First-principles data

gaseous Hf(MeCp)(NMe2)3, name: tris(dimethylamido)(methylcyclopentadienyl)hafnium by binary-encounter-Bethe (BEB) theory on Hartree-Fock orbitals with an ωB97M-V threshold (remark: not checked against measurements; Hartree-Fock's electronic state may differ from DFT's) -> total electron impact ionisation cross-section at 50 eV 38.3 Å², total electron impact ionisation cross-section at 70 eV 40.7 Å², total electron impact ionisation cross-section at 100 eV 39.8 Å², total electron impact ionisation cross-section at 200 eV 31.7 Å², total electron impact ionisation cross-section at 500 eV 18.6 Å², total electron impact ionisation cross-section at 1000 eV 11.3 Å²
reaction Rh(CH2CHCHCH2)Cp(g) + 1/4 CH3OH(g) → Rh(s) + CpH(g) + CH2CHCHCH2(g) + 1/4 CO(g) by optB88-vdW//rev-vdW-DF2 (remark: this method missed its lab check, putting depositions too far uphill) -> reaction energy (electronic) 0.15 eV, Gibbs free energy change at 200 °C for gaseous reactants and products each at 1 bar -0.79 eV, Gibbs free energy change at 300 °C for gaseous reactants and products each at 1 bar -0.97 eV, Gibbs free energy change at 400 °C for gaseous reactants and products each at 1 bar -1.14 eV
InP (space group P6₃mc), (112̄0) inversion domain boundary with the IDB* structure by HSE06 on r2SCAN geometries (remark: not checked against measurements) -> fault energy per unit area 196 mJ/m²
amorphous HfO₂ with 6.7 OH per 100 Å² of surface, reaction OH* + FC6H4NH2 → C6H5FN* + H2O, supercell area of 1.19 nm² by r2SCAN+rVV10 (remark: one patch of a glass that a learned potential made) -> partial charge of the reacting Hf atom at the transition state from Bader analysis 2.72 e, partial charge of the reacting O atom at the transition state from Bader analysis -1.26 e, partial charge of the reacting N atom at the transition state from Bader analysis -1.31 e, partial charge of the reacting H atom at the transition state from Bader analysis 0.59 e
gaseous RhCp(CO)2, p = 10 Pa, p(N₂) = 100 Pa by unimolecular rate theory on ωB97M-V//PBE0-D3(BJ) (remark: this method missed its lab check on main-group rates; a ground state's spin is unsure) -> log10 of the upper limit to the total single-step unimolecular decomposition rate in s⁻¹ at 100 °C -11.3, log10 of the upper limit to the total single-step unimolecular decomposition rate in s⁻¹ at 200 °C -5.1, log10 of the upper limit to the total single-step unimolecular decomposition rate in s⁻¹ at 300 °C -1.1, log10 of the upper limit to the total single-step unimolecular decomposition rate in s⁻¹ at 400 °C 1.8, temperature for an upper-limit total one-step unimolecular decomposition rate of 0.01 s⁻¹ 275 °C
reactant complex of the gas-phase reaction Al(CH3CH(CH3)O)(CH3)2 + Si(OCH3)(OSiH3)3 → Al(OSi(OSiH3)3)(CH3)2 + CH3CH(CH3)OCH3, singlet; second reactant: a molecular model of a methoxy group; surface modeled: silica by ωB97X-D3(BJ) -> ΔS with respect to the free reactants at 298 K and 1 bar -262.9 J/(mol K), sum of Hirshfeld atomic charges Σq over the fragment from reactant 1 -0.18 e
rutile TiO₂ with 1 Ti replaced by Al and 1 by Ta in a supercell of 8 formula units, most stable configuration found, (101)-oriented film coherently strained on SnO₂, P1 symmetry, axes of the ideal rutile cell, monodomain, 0 K, fixed strain by LDA (remark: the same calculation in r2SCAN+rVV10 missed its lab check; for one orientation of the dopants; undoped rutile TiO2 comes out much too soft) -> min. principal dielectric constant (static) 70.2, second-largest eigenvalue of the total (electronic + ionic) dielectric tensor 127, highest principal value of the static permittivity tensor 142
CH₂NH* dissociation to CHNH* + H* on the CoAl(110) surface exposing both Al and Co by harmonic transition-state theory on r2SCAN+rVV10//rev-vdW-DF2 (remark: the same calculation in rev-vdW-DF2 missed its lab check on barriers; the slab's lower magnetic state isn't used) -> lg(k_fwd/s⁻¹) at 200 °C 13.0, lg(k_fwd/s⁻¹) at 300 °C 13.1, lg(k_fwd/s⁻¹) at 400 °C 13.1, base-10 logarithm of the per-site reverse rate constant in s⁻¹ at 300 °C and unit coverages 7.5, log10 of the reaction probability per gas-surface collision at 300 °C 0.0